Computed values

## cesium rubidium strontium bromide Cs2RbSrBr5 (space group P21)
r²SCAN results
net magnetization: 0.0 Bohr magnetons per atom

## sodium ruthenium germanide NaRuGe (space group I-42m)
r²SCAN results
net magnetization: 0.0 Bohr magnetons per atom

## strontium zirconium nitride SrZrN2 (space group P4/nmm)
HSE results
net magnetization: 0.0 Bohr magnetons per atom

## calcium lanthanum iron hydride CaLaFeH5 (space group Imm2)
r²SCAN results
net magnetization: 0.0 Bohr magnetons per atom

## Sc4H7 (space group P-43m)
r²SCAN results
net magnetization: 0.0 Bohr magnetons per atom

## NbO2I (space group Pnma)
r2SCAN+rVV10 results
net magnetization: 0.0 Bohr magnetons per atom

## niobium vanadium chloride NbVCl6 (space group P-31m)
r2SCAN+U+rVV10 results
remark: the magnetic order is undecided
net magnetization: 0.2 Bohr magnetons per atom

## calcium indium chromium oxide Ca2InCr3O8 (space group R-3m)
r2SCAN+U results
net magnetization: 0.0 Bohr magnetons per atom

## ScPt3 (space group P63/mmc)
GGA-PBE results
net magnetization: 0.0 Bohr magnetons per atom

## HfWO5 (space group Cmcm)
GGA-PBE results
net magnetization: 0.0 Bohr magnetons per atom

## cesium lithium zirconium telluride Cs2Li2ZrTe4 (space group P42/mcm)
GGA-PBE results
net magnetization: 0.0 Bohr magnetons per atom

## GdPd4Tl3 (space group Im-3m)
GGA-PBE results
net magnetization: 0.9 Bohr magnetons per atom

## NaTl2TaS4 (space group Ama2)
GGA-PBE results
net magnetization: 0.0 Bohr magnetons per atom

## α-Fe2O3
r2SCAN+rVV10 results
net magnetization: 0.0 Bohr magnetons per atom
lab value: saturation moment per atom 0.002 μB (α (hematite), in a saturating field, along perpendicular to [111], weak ferromagnetic moment of canted antiferromagnet)

## Ba3Re2O9 (space group R-3m)
r²SCAN results
remark: the magnetic order is undecided
net magnetization: 0.1 Bohr magnetons per atom

## potassium lanthanum telluride KLaTe2 (space group Fd-3m)
GGA-PBE results
net magnetization: 0.0 Bohr magnetons per atom

## cesium cadmium iodide CsCdI3 (space group Pnma)
r2SCAN+rVV10 results
net magnetization: 0.0 Bohr magnetons per atom

## GdCrO3 (space group Pnma)
r²SCAN results
net magnetization: 0.0 Bohr magnetons per atom

## LiIrPb intermetallic (space group Pnma)
r²SCAN results
net magnetization: 0.0 Bohr magnetons per atom

## tantalum cobalt silicide Ta2Co3Si (space group R-3m)
r²SCAN results
net magnetization: 0.2 Bohr magnetons per atom

## Cs2AgBiI6 (space group Fm-3m)
r2SCAN+rVV10 results
net magnetization: 0.0 Bohr magnetons per atom

## LiAu2F6 (space group C2/c)
r²SCAN results
net magnetization: 0.0 Bohr magnetons per atom

## BaSb2 (space group P21/m)
r²SCAN results
net magnetization: 0.0 Bohr magnetons per atom

## Co2FeSb3O12 (space group P21212)
r2SCAN+U results
net magnetization: 0.0 Bohr magnetons per atom

## GdSn3 intermetallic (space group Pm-3m)
GGA-PBE results
net magnetization: 0.0 Bohr magnetons per atom

## Tl4GeTe3 (space group I4/mcm)
GGA-PBE results
net magnetization: 0.0 Bohr magnetons per atom

## TiSn(BO3)2 (space group R-3)
r²SCAN results
net magnetization: 0.0 Bohr magnetons per atom

## tungsten manganese boride W4MnB3 (space group I4/mcm)
r²SCAN results
net magnetization: 0.0 Bohr magnetons per atom

## cryolite-type K3YF6 (space group P21/c)
r2SCAN+rVV10 results
net magnetization: 0.0 Bohr magnetons per atom

## BaInSn intermetallic (space group P63/mmc)
r²SCAN results
net magnetization: 0.0 Bohr magnetons per atom

## rock-salt LuTe (space group Fm-3m)
GGA-PBE results
net magnetization: 0.0 Bohr magnetons per atom

## ytterbium zinc fluoride YbZnF4 (space group I41/a)
r²SCAN results
remark: the magnetic order is undecided
net magnetization: 0.0 Bohr magnetons per atom